First-principles data

Within PBE+D3(BJ), the (100) surface of SnSiO4 in P21 (9.3 Å film) is found to have an E_vac − E_VBM of 8.09 eV.

Within HSE06, the (10-10) surface of MgZnSe2 in P63mc (3.5 Å film) is found to have an E_vac − E_VBM of 6.58 eV.

Within PBEsol, the (100) surface of Ga3As2Sb in Imm2 (4.1 Å film) is found to have an E_vac − E_VBM of 5.07 eV.

The (11-20) surface of In2AlSbAs2 in P3m1 (8.7 Å film) was studied in PBE+D3(BJ), where its E_vac − E_VBM equals 4.92 eV.